compound; space group; system; functional; remark; result
ordered GeS0.2Se0.6Te0.2; R3m; (11-20) facet, t_film = 4.0 Å; HISS; -; calculated band gap 1.7 eV
SnMnTl2Te4; I-42m; -; PBEsol; not the ground state; magnetic moment per atom 0.6 μB per atom
CoRu5NbTa; P4/mmm; Pt_Co defect, 1 out of 4; HSE06; -; energy of substitution -2.0 eV
NbTi3O8; Immm; -; HSE06; -; D(E) averaged from about 0.4 eV below to about 0.4 eV above EF 0.400 states/eV per atom
Hf2S3; R-3; (11-20) surface, 9.1 Å film; SevenNet-0 (machine-learned potential); -; E_surf 0.6 J m-2
NiIrSr2O6; I4/m; La_Sr defect, 1 out of 8; r2SCAN; -; "a-axis length 5.521 Å; cell parameter along the c axis 7.933 Å; mean dopant-site bond length (CN = 12) 2.736 Å; relative change in volume per atom 0.183 %"
Cu3Ir; P63/mmc; C_i^{0} defect, supercell of 24 atoms, under copper-rich conditions; optB88-vdW; doubtful: it includes the strain energy of another functional's geometry; formation energy 1.2 eV
CdMg5S6; C2/m; (010) facet, t_film = 5.5 Å; WC; -; CBM depth below vacuum 3.9 eV